{"formula": "bulk InAs (F-43m) in which 3.12% of the indium sites are occupied by zirconium (impurity density 5.6×10²⁰ cm⁻³)", "case": "periodic array of neutral dopants, at the undoped r2SCAN+rVV10 lattice, site symmetry 222, no spin-orbit coupling", "xc": "DFT (r2SCAN)", "remark": "not checked against measurements; another form is close in energy, and other methods may prefer it; dopant states pin the Fermi level, so the carrier count is an estimate", "Zr-projected weight of the conduction-band edge [%]": 0.4, "conduction band edge spin splitting (minority minus majority) [eV]": 0.010}